Simulation summary

Calculations on the (11-20) surface of CdZnSeS in R3m with r2SCAN yield an E<sub>vac</sub> − E<sub>VBM</sub> of 6.1 eV. Calculations on trigonal MnPt<sub>2</sub>Se<sub>6</sub>(0001) in P-31m with r2SCAN yield an E<sub>vac</sub> − E<sub>VBM</sub> of 5.6 eV. Calculations on orthorhombic Bi<sub>2</sub>TiO<sub>5</sub>(310) in Cmc2<sub>1</sub> with r²SCAN+rVV10 yield an E<sub>vac</sub> − E<sub>VBM</sub> of 7.0 eV. With r²SCAN+rVV10, we obtain for the (0001) surface of 2H-SnS2 in P-3m1 an E<sub>vac</sub> − E<sub>VBM</sub> of 7.1 eV. As measured, SnS2 (P-3m1) has an ionisation energy of 6.54 eV. With r²SCAN+D4, we obtain for monoclinic Ge<sub>2</sub>SiAs<sub>3</sub>(20-1) in C2/m an E<sub>vac</sub> − E<sub>VBM</sub> of 5.2 eV. With r2SCAN, we obtain for monoclinic strontium zinc tungstate(010) an E<sub>vac</sub> − E<sub>VBM</sub> of 6.2 eV. With r2SCAN, we obtain for rhombohedral CdAlSbTe(11-20) in R3m an E<sub>vac</sub> − E<sub>VBM</sub> of 5.3 eV. With r²SCAN+rVV10, we obtain for the (001) surface of CaAg2GeSe4 in I222 an E<sub>vac</sub> − E<sub>VBM</sub> of 5.5 eV. Calculations on the (10-1) surface of In2SiO5 in C2/c with r2SCAN yield an E<sub>vac</sub> − E<sub>VBM</sub> of 7.4 eV. With r2SCAN, we obtain for trigonal TlBaIO<sub>6</sub>(0001) in P312 an E<sub>vac</sub> − E<sub>VBM</sub> of 4.7 eV. With r²SCAN+rVV10, we obtain for tetragonal Ag<sub>2</sub>TeI<sub>4</sub>(101) in I4/m an E<sub>vac</sub> − E<sub>VBM</sub> of 5.8 eV. Calculations on orthorhombic SrCaSi(100) in Pnma with r²SCAN+rVV10 yield an E<sub>vac</sub> − E<sub>VBM</sub> of 2.3 eV. Calculations on monoclinic IrSbSe<sub>4</sub>(001) in P2<sub>1</sub>/c with r²SCAN+rVV10 yield an E<sub>vac</sub> − E<sub>VBM</sub> of 4.9 eV. With r²SCAN+rVV10, we obtain for tetragonal PbLa<sub>2</sub>Te<sub>4</sub>(100) in I-42d an E<sub>vac</sub> − E<sub>VBM</sub> of 4.9 eV. With r²SCAN+U, we obtain for the (31-2) surface of ZnNi4O5 in C2/m an E<sub>vac</sub> − E<sub>VBM</sub> of 5.2 eV. Calculations on scheelite-type yttrium orthoarsenate(001) with r2SCAN yield an E<sub>vac</sub> − E<sub>VBM</sub> of 7.7 eV.